compound; symmetry; functional; remark; calculated direct band gap [eV]; experiment
SnGa4Ba4Se12; P-421c; PBE; -; 1.33; band gap 2.16 eV (tetragonal)
CeTl2P2S7; P21/c; PBE+D3; D3 may have made this false; 0.24; -